Task: estimate the HSE06 on r2SCAN geometries result for an H atom (of a hydroxyl; nearest O at 0.968 and 2.41 Å; its O has Ga at 1.96 Å (which has 5 O), Zn at 1.98 Å (4 O)) at interstitial H (charge -1; as a hydroxyl; nearest metals Ga at 2.4 Å, Zn at 2.5 Å, Ga at 3.1 Å, Ga at 3.6 Å and Zn at 3.6 Å) in amorphous InGaZnO4 with a low mass density of 5.24 g cm⁻³ (remark: such values missed their lab check, which had only other elements; a learned potential made the glass; it may ionize in a larger cell; metals trap two of the electrons, and in HSE06 such forms are almost never as stable as charge +1; includes a lasting rearrangement of the glass).
Answer: ²H C_Q 0.293 MHz and η (EFG) 0.06